DFT results

r2SCAN+rVV10 run on As2Te3(001) on Sm2O2S(01-11) finished: separation work = 0.529 J m⁻², shortest interatomic distance across the interface = 3.11 Å, interface dipole Δ = 0.0461 eV
r2SCAN+rVV10 run on Ca(110) on V3S(110) finished: separation work = 1.70 J m⁻², shortest interatomic distance across the interface = 2.71 Å, work function of Ca minus that of V3S = -0.712 eV